crystal & case & functional & remark & core-level O 1s binding energy (from the Fermi level, calibrated to one measured line) [eV] \\
\hline
clean Rh(111) & O atom (in O3Ru; bonded to Ru, and to Rh of the surface; one of 2 alike) of reacted RuO4 (split into O3Ru (on Rh) and O (on Rh)), adsorption density 1.01 nm⁻² & PBEsol ΔSCF on r2SCAN+rVV10 geometries & its lab check passed, but had no case like this; other products may be lower & 529.93 \\
Ru(0001)-(2×2) with 0.25 ML of O in hcp sites & O atom (bonded to C and Si, and to Ru of the surface; one of 2 alike) of intact adsorbed Si(OEt)4, adsorption density 0.99 nm⁻² & PBEsol ΔSCF on r2SCAN+rVV10 geometries & its lab check passed, but had no case like this & 532.45 \\